Computed values

When Cs4BeP2 [C2/m, No. 12] is calculated with r²SCAN+rVV10, the magnetization M is 0.0 μ_B/atom. We ran r2SCAN on Tb3Ni2Sb2As [R3m, No. 160] (remark: 4f moments left out) and found that its magnetization M is 0.0 μ_B/atom. We ran r2SCAN on Sr3Ir2O9 [R-3m] and found that its magnetization M is 0.0 μ_B/atom. When SrMnO2 [P3121] is calculated with r²SCAN+rVV10, the magnetization M is 0.0 μ_B/atom. We ran r²SCAN+U+rVV10 on MnC2O4 [P2_1/c, No. 14] and found that its magnetization M is 0.0 μ_B/atom. We ran r2SCAN on Lu2NpSc2Pt5 [Cmcm, No. 63] and found that its magnetization M is 0.0 μ_B/atom. When NaPt4B4 [I4/m, No. 87] is calculated with PBE, the magnetization M is 0.0 μ_B/atom. We ran r2SCAN on K2Li3FeO4 [P2_1/c, No. 14] and found that its magnetization M is 0.0 μ_B/atom. When La8Ru3I4 [R-3m, No. 166] is calculated with PBEsol, the magnetization M is 0.0 μ_B/atom. We ran r²SCAN+U on V2O5 [Cc, No. 9] and found that its magnetization M is 0.0 μ_B/atom. We ran r²SCAN+U on FeRhF8 [C2/m, No. 12] and found that its magnetization M is 0.3 μ_B/atom. When Mn3Fe2F12 [R-3, No. 148] is calculated with r²SCAN+U, the magnetization M is 0.3 μ_B/atom. When RbAg4As2 [P63/mmc] is calculated with r2SCAN, the magnetization M is 0.0 μ_B/atom. When SbAsO3 [I4_1md, No. 109] is calculated with PBE, the magnetization M is 0.0 μ_B/atom. We ran r²SCAN+rVV10 on Ag2SnTe2 [P2/c] and found that its magnetization M is 0.0 μ_B/atom. We ran PBE on AgAuI4 [P2/c, No. 13] and found that its magnetization M is 0.0 μ_B/atom. When Zr3Si2 [P4/mbm, No. 127] is calculated with PBE, the magnetization M is 0.0 μ_B/atom. When RaNiMn2O6 [Cm, No. 8] is calculated with r²SCAN+U (remark: the magnetic order is undecided), the magnetization M is 0.4 μ_B/atom. We ran r²SCAN+rVV10 on RbMn2AlO6 [P1] (remark: the magnetic order is undecided) and found that its magnetization M is 0.6 μ_B/atom. When Lu4ZrTl3 [I4/mcm, No. 140] is calculated with r2SCAN, the magnetization M is 0.0 μ_B/atom. When LiYScIr [F-43m, No. 216] is calculated with r2SCAN, the magnetization M is 0.0 μ_B/atom. We ran r2SCAN on K2ReI6 [P2_1/c, No. 14] and found that its magnetization M is 0.0 μ_B/atom. We ran PBE on BaLaTe4 [P4/nbm, No. 125] and found that its magnetization M is 0.0 μ_B/atom. We ran r2SCAN on RbO3 [P21/c] and found that its magnetization M is 0.0 μ_B/atom.